DFT results

Within HISS+SOC, BaIn2O4 (space group I41/amd) is found to have an electron effective mass of 0.33 mₑ.
Within EV93, orthorhombic BaHgSe₂ (space group Amm2, No. 38) is found to have an electron effective mass of 0.47 mₑ.
Within LDA, monoclinic CdMg₃Se₂STe (space group Cm, No. 8) is found to have an electron effective mass of 0.17 mₑ.
Within r2SCAN+rVV10, monoclinic CaPbCdO₂Cl₂ (space group Cm, No. 8) is found to have an electron effective mass of 0.85 mₑ.